compound  symmetry  case  method  result
Cd3Se2S  Cmc21  (110) surface  r2SCAN+rVV10  surface energy 0.47 J m⁻²
ZnBeO2  Pna21  -  HSE06 with spin-orbit coupling where it matters, at 300 K  m*_DOS,e (HSE06) 0.40 m_e